Simulation summary

optB88-vdW predicts that O8SiTiZr2 [C2/m, #12] has a hole conductivity effective mass (directional harmonic mean) of 1.996 m_0. LDA gives B4NP3 [Cm, #8] a hole conductivity effective mass (directional harmonic mean) of 0.356 m_0, a VRH shear modulus G of 168.9 GPa, a Young's modulus E in the Hill approximation of 394.9 GPa, an ω_max(Γ) of the simulation cell of 919.8 1/cm, a ΔE_mix vs. P63mc BN and P63mc BP of 361.7 meV per atom and a polycrystalline Poisson's ratio ν (Hill average) of 0.169. rev-vdW-DF2 gives a 2D sheet of PbS2Sn [P21/m, #11] (2 layers) a hole conductivity effective mass (directional harmonic mean) of 0.334 m_0. PBE+U gives HgKNiO4Rb3 [Amm2, #38] (remark: doubtful) a hole conductivity effective mass (directional harmonic mean) of 2.758 m_0. rev-vdW-DF2 gives a sheet of Sn2SSe3 [P21/m] (3 layers) a hole conductivity effective mass (directional harmonic mean) of 0.391 m_0. PBE predicts that Ba3In2O12SrTa2 [I4mm, #107] (remark: doubtful) has a hole conductivity effective mass (directional harmonic mean) of 0.665 m_0. PBE predicts that ordered Sr0.25Ca0.75O [R-3m, #166] has a hole conductivity effective mass (directional harmonic mean) of 0.827 m_0. r2SCAN+D3(BJ) predicts that In2AlGaSe2Te2 [Pm] has a hole conductivity effective mass (directional harmonic mean) of 0.190 m_0. PBE gives BiKRb2 [F-43m, #216] (remark: doubtful: the gap is so narrow that the bands may be inverted) a hole conductivity effective mass (directional harmonic mean) of 0.800 m_0. vdW-DF-cx predicts that Ba3MgZn2B3O9F3 [R3] has a hole conductivity effective mass (directional harmonic mean) of 2.117 m_0. PBE predicts that ScInN2 [Pmmn] has a hole conductivity effective mass (directional harmonic mean) of 0.575 m_0. PBEsol gives defect stannite In2Se4Zn a hole conductivity effective mass (directional harmonic mean) of 0.214 m_0. AM05 predicts that CsTl3Pb4Br12 [Pm] (remark: doubtful) has a hole conductivity effective mass (directional harmonic mean) of 1.971 m_0. LAK gives CaO3Zr [P3m1, #156] (remark: doubtful) a hole conductivity effective mass (directional harmonic mean) of 2.463 m_0. BLYP+D3 predicts that a 2D sheet of PS3Zn [C2/m, #12] (2 layers) has a hole conductivity effective mass (directional harmonic mean) of 0.473 m_0. PBEsol gives BiBr2O8Sb3Y2 [I4mm, #107] a hole conductivity effective mass (directional harmonic mean) of 0.820 m_0, an ω_max(Γ) of the simulation cell of 555.3 1/cm and a ΔE_mix vs. P4/mmm YBi2O4Br and P4/mmm YSb2O4Br of -7.337 meV per atom. LDA gives a 2D sheet of ordered InSe0.5S0.5 [R3m, #160] (4 layers) (remark: doubtful) a hole conductivity effective mass (directional harmonic mean) of 2.098 m_0. PBEsol predicts that Al2As2In3P3 [Cm, #8] has a hole conductivity effective mass (directional harmonic mean) of 0.175 m_0. GLLB-SC predicts that MoS7TeW3 [Cm, #8] has a hole conductivity effective mass (directional harmonic mean) of 0.847 m_0. revPBE+D3(BJ) gives a sheet of Ga2TeSe [P3m1] (1 layer) a hole conductivity effective mass (directional harmonic mean) of 0.198 m_0. rev-vdW-DF2 gives GeSb2Se2Te2 [R3m] (remark: doubtful: the gap is so narrow that the bands may be inverted) a hole conductivity effective mass (directional harmonic mean) of 0.721 m_0. LDA predicts that In4Ga4AsP7 [Pm] has a hole conductivity effective mass (directional harmonic mean) of 0.131 m_0. LDA gives ScInGaAlO6 [Cm] a hole conductivity effective mass (directional harmonic mean) of 2.236 m_0. r2SCAN+D4 predicts that GaInSSe [R3m, #160] has a hole conductivity effective mass (directional harmonic mean) of 0.308 m_0.